Computed values

Compound & System & Method & Remark & Result \\
\hline
gas-phase reaction GeMe3(NH2) → GeMe3 + NH2 & - & PBE0-D3(BJ) & not checked against measurements & bond strength as the dissociation enthalpy at T = 298 K 359.3 kJ/mol; reaction entropy at 298 K and 1 bar 155 J/(mol K) \\
gas-phase reaction V(NHMe)4 → V(NHMe)3 + NHMe & - & ωB97M-V//PBE0-D3(BJ) & not checked against measurements; unsure, as CCSD(T) disagrees & bond strength as the dissociation enthalpy at T = 298 K 297.0 kJ/mol; ΔG_r at 298 K and 1 bar 236 kJ/mol; ΔG_r at 500 K and 1 bar 195 kJ/mol; ΔG_r at 700 K and 1 bar 155 kJ/mol \\
gas-phase reaction CuBr → Cu + Br & - & ωB97M(2)//PBE0-D3(BJ) & - & bond strength as the dissociation enthalpy at T = 298 K 324.1 kJ/mol \\
gas-phase reaction CuCp(N2) → CuCp + N2 & - & ωB97M-V//PBE0-D3(BJ) & this method missed its lab check; unsure, as CCSD(T) disagrees & bond strength as the dissociation enthalpy at T = 298 K 90.8 kJ/mol; ΔG_r at 298 K and 1 bar 48 kJ/mol; ΔG_r at 500 K and 1 bar 18 kJ/mol; ΔG_r at 700 K and 1 bar -11 kJ/mol \\
gas-phase reaction OsO3 → OsO2 + O & - & ωB97M(2)//PBE0-D3(BJ) & not checked against measurements & bond strength as the dissociation enthalpy at T = 298 K 611.3 kJ/mol \\
the gas-phase reaction WCl5(OiPr) → WCl5 + OiPr & - & CCSD(T)//PBE0-D3(BJ) & not checked against measurements; spin-orbit coupling is treated only roughly & bond strength as the dissociation enthalpy at T = 298 K 292.6 kJ/mol \\
gas-phase reaction CoCp(CO)(NH3) → CoCp(CO) + NH3 & - & PBE0-D3(BJ) & this method missed its lab check; a ground state's spin is unsure & bond strength as the dissociation enthalpy at T = 298 K 49.6 kJ/mol; reaction entropy at 298 K and 1 bar 117 J/(mol K) \\
gas-phase reaction Ti(NMe2)3(OCH2CF3) → Ti(NMe2)3 + OCH2CF3 & - & ωB97M(2)//PBE0-D3(BJ) & not checked against measurements & bond strength as the dissociation enthalpy at T = 298 K 468.1 kJ/mol \\
gas-phase reaction BMe2Br → BMe2 + Br & - & r2SCAN-D4//PBE0-D3(BJ) & not checked against measurements & bond strength as the dissociation enthalpy at T = 298 K 431.5 kJ/mol \\
gas-phase reaction SiH3(OiPr) → SiH3 + OiPr & - & ωB97M(2)//PBE0-D3(BJ) & not checked against measurements & bond strength as the dissociation enthalpy at T = 298 K 468.6 kJ/mol \\
the gas-phase reaction BF2(OH) → BF(OH) + F & - & ωB97M(2)//PBE0-D3(BJ) & not checked against measurements & bond strength as the dissociation enthalpy at T = 298 K 700.9 kJ/mol \\
gas-phase reaction PMe3 → PMe2 + Me & - & PBE0-D3(BJ) & - & bond strength as the dissociation enthalpy at T = 298 K 300.7 kJ/mol; reaction entropy at 298 K and 1 bar 173 J/(mol K) \\
gas-phase reaction WH6 → WH5 + H & - & CCSD(T)//PBE0-D3(BJ) & not checked against measurements & bond strength as the dissociation enthalpy at T = 298 K 273.6 kJ/mol \\
gas-phase reaction GeH2F2 → GeH2F + F & - & PBE0-D3(BJ) & - & bond strength as the dissociation enthalpy at T = 298 K 523.4 kJ/mol; reaction entropy at 298 K and 1 bar 145 J/(mol K) \\
gas-phase reaction PdMe2(tmeda) → PdMe2 + tmeda & tmeda: tetramethylethylenediamine & ωB97M(2)//PBE0-D3(BJ) & not checked against measurements & bond strength as the dissociation enthalpy at T = 298 K 198.4 kJ/mol \\
gas-phase reaction ZnH(iPr) → ZnH + iPr & - & r2SCAN-D4//PBE0-D3(BJ) & the same calculation in ωB97M-V missed its lab check & bond strength as the dissociation enthalpy at T = 298 K 235.3 kJ/mol \\
the gas-phase reaction GaCl3(CO) → GaCl3 + CO & - & ωB97M(2)//PBE0-D3(BJ) & this method missed its lab check & bond strength as the dissociation enthalpy at T = 298 K 30.4 kJ/mol \\
gas-phase reaction Al(CF3)Cl2 → Al(CF3)Cl + Cl & - & r2SCAN-D4//PBE0-D3(BJ) & not checked against measurements & bond strength as the dissociation enthalpy at T = 298 K 477.1 kJ/mol \\
gas-phase reaction WOF4(OMe2) → WOF4 + Me2O & - & CCSD(T)//PBE0-D3(BJ) & - & bond strength as the dissociation enthalpy at T = 298 K 94.0 kJ/mol \\
gas-phase reaction BEt3 → BEt2 + Et & - & r2SCAN-D4//PBE0-D3(BJ) & not checked against measurements & bond strength as the dissociation enthalpy at T = 298 K 381.8 kJ/mol \\
the gas-phase reaction GeMe3(nPr) → GeMe3 + nPr & - & PBE0-D3(BJ) & - & bond strength as the dissociation enthalpy at T = 298 K 311.4 kJ/mol; reaction entropy at 298 K and 1 bar 190 J/(mol K) \\
gas-phase reaction Ti(NMe2)4(OH2) → Ti(NMe2)4 + H2O & - & CCSD(T)//PBE0-D3(BJ) & not checked against measurements; a ligand is only loosely held & bond strength as the dissociation enthalpy at T = 298 K 20.4 kJ/mol \\
the gas-phase reaction Co(OAc)2 → Co(OAc) + OAc & - & ωB97M(2)//PBE0-D3(BJ) & not checked against measurements & bond strength as the dissociation enthalpy at T = 298 K 467.1 kJ/mol \\
gas-phase reaction BCl2(NHMe) → BCl2 + NHMe & - & r2SCAN-D4//PBE0-D3(BJ) & not checked against measurements & bond strength as the dissociation enthalpy at T = 298 K 510.1 kJ/mol \\
gas-phase reaction Si(NHEt)(NMe2)3 → Si(NMe2)3 + NHEt & - & r2SCAN-D4//PBE0-D3(BJ) & not checked against measurements & bond strength as the dissociation enthalpy at T = 298 K 400.7 kJ/mol \\
gas-phase reaction GeH2Me2 → GeH2Me + Me & - & ωB97M(2)//PBE0-D3(BJ) & - & bond strength as the dissociation enthalpy at T = 298 K 336.8 kJ/mol \\
gas-phase reaction Ta(NMe2) → Ta + NMe2 & - & PBE0-D3(BJ) & not checked against measurements; spin-orbit coupling is treated only roughly & bond strength as the dissociation enthalpy at T = 298 K 308.0 kJ/mol; reaction entropy at 298 K and 1 bar 131 J/(mol K) \\
gas-phase reaction BCl2(OSiH3) → BCl2 + OSiH3 & - & CCSD(T)//PBE0-D3(BJ) & not checked against measurements & bond strength as the dissociation enthalpy at T = 298 K 624.5 kJ/mol \\
gas-phase reaction Cr(CO)5(N2) → Cr(CO)5 + N2 & - & r2SCAN-D4//PBE0-D3(BJ) & this method missed its lab check & bond strength as the dissociation enthalpy at T = 298 K 100.2 kJ/mol \\
the gas-phase reaction Nb(NtBu)(NH2)3 → Nb(NtBu)(NH2)2 + NH2 & - & ωB97M-V//PBE0-D3(BJ) & not checked against measurements & bond strength as the dissociation enthalpy at T = 298 K 391.8 kJ/mol; ΔG_r at 298 K and 1 bar 341 kJ/mol; ΔG_r at 500 K and 1 bar 306 kJ/mol; ΔG_r at 700 K and 1 bar 273 kJ/mol \\
the gas-phase reaction Sn(hfac)2 → Sn(hfac) + hfac & hfac: hexafluoroacetylacetonato & r2SCAN-D4//PBE0-D3(BJ) & not checked against measurements & bond strength as the dissociation enthalpy at T = 298 K 365.7 kJ/mol \\
gas-phase reaction Sr(NH2)2 → Sr(NH2) + NH2 & - & ωB97M-V//PBE0-D3(BJ) & not checked against measurements & bond strength as the dissociation enthalpy at T = 298 K 311.9 kJ/mol; ΔG_r at 298 K and 1 bar 273 kJ/mol; ΔG_r at 500 K and 1 bar 246 kJ/mol; ΔG_r at 700 K and 1 bar 220 kJ/mol \\